compound	space group	case	functional	work function Φ [eV]
TiTaSi2	P-6m2	(11-20) surface, 5.8 Å film	DFT (PBEsol)	3.54